DFT results

We ran HLE17 on a neutral As-on-P antisite in In5P4As [I-4] (30-atom cell) and found that its computed widest band gap in the vicinity of the Fermi level is 0.663 eV and its computed ε(lowest unoccupied) − ε(highest occupied) is 0.663 eV.
When tantalum replacing magnesium (TaMg) in pyrite-type MgO2 (substitution level 1/8) is calculated with DFT (r2SCAN), the cell parameter a is 4.914 Å, the average distance from the impurity site to the 6 nearest atoms is 2.030 Å and the change in average atomic volume is 5.568 %.
We ran vdW-DF3-opt1 on a neutral platinum-on-tellurium antisite defect (PtTe) (site 1 of 2) in ordered PtSe1.6Te0.4 [P3m1] (supercell size: 45 atoms) and found that its near-Fermi-level density of states (DOS, window half-width ≈ 0.4 eV) is 0.285 states/eV per atom.
When the (001) surface of Ba2PN3 [P-1] (12.5 Å film) is calculated with DFT (PBEsol), the surface energy is 0.82 J m-2.
When manganese replacing tin (MnSn) in SnCa2O4 [Pbam] (substitution level 1/8) is calculated with HSE12, the computed widest band gap in the vicinity of the Fermi level is 4.185 eV, the computed ε(lowest unoccupied) − ε(highest occupied) is 4.185 eV, the total magnetic moment per cell is 3 μ_B and the largest local magnetic moment (spin contribution) is 2.915 μ_B. When undoped SnCa2O4 (Pbam) is measured, the band gap is 5.05 eV.
We ran hybrid DFT (HSE06) on the (100) surface of NiPt2Mg [I4/mmm] (7.8 Å thick layer) and found that its near-Fermi-level density of states (DOS, window half-width ≈ 0.2 eV) is 0.256 states/eV per atom and its largest local magnetic moment (spin contribution) is 1.413 μ_B.
When a (100) slab of TaSiP (~8 Å thick, indexed on the ordered crystal's axes, outermost Ta replaced by Nb) is calculated with PBEsol+DMFT, the largest screened d-shell local moment in the paramagnetic phase is 0.142 μ_B, the maximum instantaneous local moment of a d shell is 1.748 μ_B and the effective mass enhancement is 1.068.
We ran hybrid DFT (HSE06) on a neutral missing cadmium atom (VCd) (next to 2 Se and 2 Te) in Cd2Mg2Se3Te [Cm] (supercell size: 32 atoms) and found that its computed widest band gap in the vicinity of the Fermi level is 1.918 eV and its computed ε(lowest unoccupied) − ε(highest occupied) is 1.918 eV.
We ran PBEsol+DMFT on chlorine replacing fluorine (ClF) (3-fold site) in NiF4 [P-1] (substitution level 1/28) and found that its largest screened d-shell local moment in the paramagnetic phase is 1.934 μ_B and its maximum instantaneous local moment of a d shell is 1.951 μ_B.
When Pd2Sc3Mg [P4/mmm] is calculated with r2SCAN+D3(BJ)-ATM, the near-Fermi-level density of states (DOS, window half-width ≈ 0.2 eV) is 0.697 states/eV per atom.
We ran hybrid DFT (HSE06) on the (100) surface of GaO [Immm] (9.8 Å thick layer) and found that its average nearest-neighbor distance is 1.910 Å, its extent of the slab's atomic coordinates along the surface normal is 8.274 Å and its shortest interatomic distance d_min is 1.880 Å.
When a neutral palladium-on-aluminum antisite defect (PdAl) (next to 6 Al, 2 Pd and 6 Ru) in Al4PdRu3 [Pmmm] (supercell size: 32 atoms) is calculated with DFT (r2SCAN), the avg. 1NN radial relaxation around the defect (+ outward, − inward) is 0.007 Å and the maximum host-atom displacement Δr_max is 0.073 Å.